r²SCAN+rVV10 gives Cu<sub>2</sub>GaAlO<sub>4</sub> in P2/m, #10 (partner: Ag(001), face: (1 0 1)) a r2SCAN+rVV10 work of adhesion W<sub>ad</sub> with Ag(001) of 1.73 J m⁻² and a ratio of work of adhesion to work of cohesion for the interface with Ag(001) (DFT, r2SCAN+rVV10) of 0.68.
r²SCAN+rVV10 gives B4C in P21/m (partner: Ag(001), face: (0 0 1)) a r2SCAN+rVV10 work of adhesion W<sub>ad</sub> with Ag(001) of 2.99 J m⁻², a ratio of work of adhesion to work of cohesion for the interface with Ag(001) (DFT, r2SCAN+rVV10) of 1.17 and an interface energy with Ag(001) (r2SCAN+rVV10) of 2.91 J m⁻².